crystal & symmetry & system & method & remark & relative energy vs. the run started from ferromagnetic order [meV per Fe atom] \\
\hline
L10 PdFe & - & NM calculation & PBE & doubtful: it includes the strain energy of another functional's geometry & 869.7 \\
hematite (Fe₂O₃) & - & antiferromagnetic order between adjacent (10-10) planes & LAK & doubtful: it includes the strain energy of another functional's geometry & -217.9 \\
intermetallic RbFe₂Bi₂ & #139 & antiferromagnetic order between adjacent (100) planes & PW91 & doubtful: it includes the strain energy of another functional's geometry & 203.5 \\
intermetallic Fe₂PtPd & #25 & antiferromagnetic order between adjacent (010) planes & r2SCAN & doubtful: it includes the strain energy of another functional's geometry & 273.8 \\
ScBiFe₂O₆ (scandium bismuth iron oxide) & #146 & NM calculation & r²SCAN+rVV10 & doubtful: it includes the strain energy of another functional's geometry & 1091 \\
intermetallic FePd₂Pt & #69 & antiferromagnetic order between adjacent (010) planes & r2SCAN & doubtful: it includes the strain energy of another functional's geometry & 147.2 \\
hexagonal Fe₃Sn & - & NM calculation & LDA & doubtful: it includes the strain energy of another functional's geometry & 255.2 \\
Fe2InO4 & R-3m & spins alternating (10-10) planes & PBE & doubtful: it includes the strain energy of another functional's geometry & -117.8 \\
monoclinic Fe₃Se₄ & - & NM calculation & r2SCAN & doubtful: it includes the strain energy of another functional's geometry & 321.9 \\
Fe₂BiAsO₆ & #146 & NM calculation & PBE+U & doubtful: it includes the strain energy of another functional's geometry & 1960 \\
antiperovskite Fe₃GaN & #221 & NM calculation & PBE & doubtful & 58.54 \\
BiPFe₂O₆ & #160 & NM calculation & PBEsol & doubtful & 290.4 \\
Fe₄AsPCl₂ & #99 & antiferromagnetic order between adjacent (100) planes & vdW-DF-cx & doubtful: it includes the strain energy of another functional's geometry & 137.7 \\
rhombohedral LaFeO3 & R-3c & no spin & WC & doubtful: it includes the strain energy of another functional's geometry & 326.3 \\
LiFePO₄ & #82 & NM calculation & PBE & - & 2570 \\
ScFe₆Ge₆ (scandium iron germanide) & #191 & antiferromagnetic order between adjacent (0001) planes & PBEsol & doubtful: it includes the strain energy of another functional's geometry & -35.32 \\